DFT results

Compound & Symmetry & Case & Theory & Remark & Result \\
\hline
Hf(NMe2)4 adsorbed on bare anatase TiO2(001) & - & not dissociated, surface concentration 0.78E14 cm-2 & r2SCAN+rVV10 & not checked against measurements; the real surface's reconstruction is left out; the surface is metastable, as it has a lower form; at best metastable, as a reacted form is lower in r2SCAN+rVV10; a bond of the surface opens & E_ad (negative values indicate attraction to the surface) -4.76 eV \\
H₃PO₄-induced Sc–O bond scission in Sc(OH)₂(H₂O)-OSi(OH)₃ (a cluster representing scandium silicate) in water & - & 3 additional explicit H₂O, etchant at 1 mol L⁻¹, path starting with binding of the new group at the metal center & LC-ωPBE-D3(BJ)/SMD//B3LYP-D4 & this method missed its lab check; includes the metal's uptake of water; the metal may hold too few waters; forms with a further bridge, which can be much lower, were left out & free energy of the pre-reaction complex with respect to the isolated reactants at 25 °C -86.5 kJ/mol; Gibbs energy of activation Δ‡G for TS1 measured from the isolated reactants (formation of the Sc-O bond, 25 °C) -64.5 kJ/mol; ΔG for forming the first intermediate, with the bond unbroken and a new non-water ligand on the metal, from the separate reactants at 25 °C -118.9 kJ/mol; relative free energy of the second transition structure (H transfer) at 25 °C, with the sum of the isolated reactants set to zero -79.5 kJ/mol; relative Gibbs energy ΔG of INT2 (bond uncleaved, incoming non-water group bound to the metal, 25 °C, separated reactants as zero) -82.6 kJ/mol; ΔG(TS3, Sc–O cleavage) vs. separated reactants at 25 °C -69.0 kJ/mol \\
wurtzite AlN & P63mc & B on Al's site next to Ge on Al's site, charge 0, spin 1/2, about C1 symmetry, nucleus: Al with 4 N at 1.88 to 1.89 Å, 3.18 Å from the atom with the most spin & DD-PBE0 on HSE06 geometries & this charge is never the stable one; the isotropic part lacks core polarization & isotropic hyperfine parameter a for ²⁷Al 16.5 MHz; ²⁷Al anisotropic hyperfine constant b (A∥ = a + 2b) 1.37 MHz \\
a-InGaZnO (In:Ga:Zn = 2:3:1) & - & O atom (bonded to 2 Ga and 1 Zn at 1.84 to 1.90 Å), quenched structure 5, no defects & r2SCAN with semicore states & such values missed their lab check; a learned potential made the glass & ¹⁷O C_Q 5.52 MHz \\
a free-standing (101) film of 6 cation layers cut from tetragonal (P42/nmc) Hf0.5Zr0.5O2 & - & indexed on a 3.6 × 3.6 × 5.2 Å cell, Hf and Zr in alternate planes, bare, doped with 2 In for Hf and 1 O vacancy per 45 Å² cell, dopants in the outermost cation layer & PBEsol on r2SCAN+rVV10 geometries & not checked against measurements; includes the doped film's leaving its phase & dopant solution energy per In atom, bixbyite In₂O₃ consumed and monoclinic HfO₂ released -0.277 eV per In; doping-induced change in the vacuum level difference (dopant-side surface minus opposite surface) 1.68 eV \\
HCOOH(a) → HCO(a) + OH(a) on fluorine-precovered rhodium (111) at 9.9 F nm⁻² & - & cell cross-section 1.01 nm^2 & RPBE//rev-vdW-DF2 & the layer rearranges into a higher form than its reference, and a lower one may exist; the clean surface's value is doubtful & E_TS(covered) − E_TS(clean), both relative to the gas phase 1.10 eV \\
bixbyite In₂O₃ & - & As incorporated on the O sublattice, N↑ − N↓ equivalent to 0 μB at q = +3 and 1 μB at q = +2, higher-lying local minimum at q = +3 & r2SCAN meta-GGA & it has rearranged away from the named sites; a lower electronic state was found; one charge is never the lowest (negative U); one vibration describes it poorly; from an extrapolated curve; such values missed their lab check & S_HR in charge state +2, from the geometry of charge state +3 42 \\
ordered Ga₀.₇₅Al₀.₂₅P & P4̄3m & Rh incorporated on the Al sublattice, ordered phase of the alloy & DD-RSH-CAM & a charge may not be stable; a further charge may be stable & max. stable charge state q 2 e; q_min (lowest stable charge state) -2 e \\
reactant complex (RC) for ScBr₃ + CH₃CH(CH₃)OH → Sc(CH₃CH(CH₃)O)Br₂ + HBr (protolysis, gas phase) & - & multiplicity = 1 & ωB97M-V//ωB97X-D3(BJ) & not checked against measurements & ΔH(298 K) relative to separated reactants -155.2 kJ/mol \\
ZrSi₂ & Cmcm & C49, cell axes c < a < b, shear loading in the (010)[100] system with the other stress components held at zero & DFT (PBEsol) & not checked against measurements & engineering shear strain γ_m corresponding to the stress maximum 18.5 % \\
the gas-phase protolysis RhCl2F + HF → RhClF2 + HCl & - & - & collision-limit rate theory on r2SCAN-D4//ωB97X-D3(BJ) & the same calculation in ωB97M-V missed its lab check on rates; no saddle was found, and the real rate may be far lower & log10 of an upper limit on the rate constant (cm³ molecule⁻¹ s⁻¹) at 100 °C in the high-pressure limit -16.5; log10 of an upper limit on the rate constant (cm³ molecule⁻¹ s⁻¹) at 200 °C in the high-pressure limit -15.0; log10 of an upper limit on the rate constant (cm³ molecule⁻¹ s⁻¹) at 300 °C in the high-pressure limit -14.0; log10 of an upper limit on the rate constant (cm³ molecule⁻¹ s⁻¹) at 400 °C in the high-pressure limit -13.3 \\
an extra Y atom in amorphous NbN & - & relaxed from the largest voids, mean over sites & PBEsol on r2SCAN geometries & not checked against measurements; a learned potential made the glass; the glass settled further at some sites & dissolution energy relative to bulk Y -1.55 eV \\
t-ZrO₂ (101) slab in vacuum (P42/nmc, 6 cation layers) & - & indexed on a 3.6 × 3.6 × 5.2 Å cell, with 2 H2O taken up on each face, doped with 1 Al for Zr and 1 interstitial H per 45 Å² cell, dopants in the outermost cation layer & r2SCAN on r2SCAN+rVV10 geometries & not checked against measurements & reaction energy for Al doping that consumes corundum and H₂O and yields monoclinic ZrO₂ -0.303 eV per Al \\
bare ZrN(100) surface & - & ordered monolayer of the thiol C6H6S (R-SH → RS* + ½ H2, R = phenyl), coverage 4.77 molecules nm⁻², 2 per surface cell & optB88-vdW on rev-vdW-DF2 geometries & this kind of calculation missed its lab check; such changes were mostly too negative; noisy by about 0.05 eV & change in work function after coating (Δφ) 0.94 eV \\
α-Al₂O₃ & - & Be incorporated on the Al sublattice, charge 0, spin 1/2, about C1 symmetry, nucleus: O with 3 Al at 1.87 to 2.00 Å, with the most spin & r2SCAN on HSE06 geometries & - & ¹⁷O quadrupole coupling constant -10.8 MHz; Voronoi spin population of the atom 0.675 electrons \\
a (111) superlattice of perovskite BaTiO3 and BaZrO3 & - & 2 and 2 cation planes in turn, stress-free, space group Cm, pseudocubic axes a ≤ b ≤ c & PBEsol on r2SCAN+rVV10 geometries & not checked against measurements & average Born effective charge of Ba along the a axis 2.76 e; site-averaged b-axis Born effective charge of barium 2.76 e; mean Born effective charge Z*_cc of Ba 2.76 e; average Born effective charge of Ti along the a axis 6.60 e; site-averaged b-axis Born effective charge of titanium 6.60 e; mean Born effective charge Z*_cc of Ti 6.39 e \\